First-principles data

Ru(0001) with a quarter monolayer of atomic oxygen adsorbed at hcp hollows in a (2×2) arrangement, surface Ru atom (bonded to 9 Ru, and to N of the adsorbate; 1.1 Å below the adsorbate-free surface's top heavy atom) beside intact adsorbed pyridine, coverage 0.99 per nm²
functional: RPBE ΔSCF on r2SCAN+rVV10 geometries
remark: its lab check passed, but had no case like this
core-level Ru 3d5/2 binding energy (from the Fermi level, calibrated to one measured line): 279.71 eV
core-level Ru 3d5/2 binding-energy shift (relative to the substrate's own line): -0.29 eV